First-principles data

| formula | case | method | remark | average magnitude of C_Q(⁷¹Ga) over 16 such Ga sites [MHz] | lowest absolute value of e²qQ/h (C_Q) for ⁷¹Ga among 16 such sites occupied by gallium [MHz] | max abs(C_Q) of ⁷¹Ga for 16 sites with Ga as that atom [MHz] | 1σ scatter in the magnitude of C_Q(⁷¹Ga) over 16 sites occupied by Ga [MHz] |
|---|---|---|---|---|---|---|---|
| low-density a-InGaZnO<sub>4</sub> model with ρ = 4.75 g·cm⁻³ | nearest metal to an H on metal at an O vacancy holding one H (charge -1; with two electrons trapped on metals) | r²SCAN | such values missed their lab check; a learned potential made the glass; most sites may ionize in a larger cell; some sites include a lasting rearrangement of the glass; most sites are probably less stable than at charge +1 | 16.9 | 7.6 | 30.3 | 7.3 |